We ran r²SCAN on HSE06 geometries on Ru at an interstitial site (Ru_i) in corundum (alumina) (charge +3, spin 1/2, about C1 symmetry, nucleus: Al with 6 O at 1.85 to 1.99 Å, 3.37 Å from the atom with the most spin, the lower in isotropic coupling's size of 2 such) (remark: the isotropic part lacks core polarization) and found that its ²⁷Al isotropic hyperfine coupling constant is 8.15 MHz and its axial part b of the aluminum-27 hyperfine interaction (A∥ = A_iso + 2b) is 1.25 MHz.

We ran DD-PBE0 on HSE06 geometries on the Mg-Mg pair (MgAl–MgAl) in w-aluminum nitride (charge 0, spin 1, about Cs symmetry, nucleus: Al with 4 N at 1.87 to 1.91 Å, 2.93 Å from the atom with the most spin) (remark: the isotropic part lacks core polarization) and found that its ²⁷Al isotropic hyperfine coupling constant is -10.9 MHz and its axial part b of the aluminum-27 hyperfine interaction (A∥ = A_iso + 2b) is 0.54 MHz.